DFT results

At the r²SCAN level, a crystalline TaTiN2/a-ZrO2 stack, interfacial oxygen 4.5 nm⁻² (remark: a learned potential made the glass) shows a work function of the separated electrode of 6.139 eV.
At the r2SCAN+rVV10 level, the TiTe2/1L α-In2Se3 (tetrahedral In down) contact shows an ideal work of separation (unrelaxed) of 0.232 J m-2, a height of the monolayer above the substrate surface of 3.596 Å, a contact work function of 4.994 eV and a vacuum level with the sheet relative to that without it of 1.302 eV.
According to r2SCAN+rVV10 with dielectric-dependent hybrid r2SCAN band edges, Ga2AsP(100) (P-4m2) [zincblende (110)] with a CuBr(110) (F-43m) overlayer, coincidence cell 3 (remark: this method missed its lab check) has a valence band offset Ev(CuBr) − Ev(Ga2AsP) of -0.66 eV and a conduction band offset Ec(CuBr) − Ec(Ga2AsP) of 0.17 eV.
At the HSE06 + SOC level, the junction between In0.875Ga0.125As0.75Sb0.25 and Al0.625Ga0.375Sb, pseudomorphic on GaSb(001) shows a conduction band offset Ec(Al0.625Ga0.375Sb) − Ec(In0.875Ga0.125As0.75Sb0.25) of 1.300 eV, a valence band offset Ev(In0.875Ga0.125As0.75Sb0.25) − Ev(Al0.625Ga0.375Sb) of -0.098 eV, a calculated Eg(In0.875Ga0.125As0.75Sb0.25) of 0.100 eV and a calculated Eg(Al0.625Ga0.375Sb) of 1.302 eV.
According to r2SCAN+rVV10, the interface between Pd(111) and NaTaO3(120) (orthorhombic perovskite type) (remark: this method failed a lab check: a work of adhesion's change between two substrates) has a work of interfacial separation per unit area of 0.88 J m-2, a work of adhesion (lesser of the work of separation and twice the metal surface energy) of 0.88 J m-2 and a Young's contact angle of 122 °.
According to r2SCAN+rVV10, Al(001) on NbN(001) (rock salt structure) (remark: this method failed its lab check) has a work of interfacial separation per unit area of 1.67 J m-2, a work of adhesion (lesser of the work of separation and twice the metal surface energy) of 1.67 J m-2 and a Young's contact angle of 67 °.
According to dielectric-dependent PBE0, a-BTaO4 deposited on 1L WS2 (remark: a learned potential made the glass; this method failed its lab check) has a calculated Eg of the dielectric of 6.521 eV.
At the a dielectric-dependent hybrid + SOC level, the junction between Ba0.5Sr0.5Zr0.5Hf0.5O3 and LaScO3, pseudomorphic on LaScO3(001) (remark: this method failed a lab check: barrier for electrons) shows a conduction band offset Ec(LaScO3) − Ec(Ba0.5Sr0.5Zr0.5Hf0.5O3) of 0.851 eV.
At the r2SCAN with HSE06 band edges level, the AlGaAs2(110)–ScGa interface (remark: this method failed its lab check) shows a ΦBn of 0.64 eV and a ΦBp of 1.10 eV.
At the r2SCAN+rVV10 with HSE06 band edges level, the Sb2Te(0001) (P-3m1)/SrTiO3(110) (Pm-3m) interface (remark: this method failed a lab check: a barrier's change between two metals on one substrate) shows a ΦBn of 0.70 eV and a ΦBp of 2.63 eV.
According to r2SCAN+rVV10, BaZrO3(100) (Pm-3m) covered by HfTe3(001) (P2_1/m) has a shortest interatomic distance across the interface of 3.25 Å and an interface dipole potential step ΔV of -0.12 eV.
At the r2SCAN+rVV10 level, GaSb(110) (F-43m) covered by NaO(10-10) (P-62m) shows an interface separation energy of 1.28 J m-2, a shortest interatomic distance across the interface of 1.95 Å and an interface dipole potential step ΔV of -2.99 eV.